DFT results

According to LAK, monoclinic SrPbTi₂SnO₈ (Cm, monoclinic) has a hole mass (harmonic mean over directions) of 1.031 m_e. According to r²SCAN, PtSe (R3m) (+1% biaxial strain in the (0001) plane) has a volume of 19.4 Å³/atom.